DFT results

Zr3Cu3Sn3H2 [P-62m, hexagonal]
functional: r²SCAN, for the best-conducting or the mean polarisation
remark: above a zero of ε1 at 0.51 eV that is too damped to count
lowest plasmon energy ħω_p (highest-conductivity or averaged polarization): 15.80 eV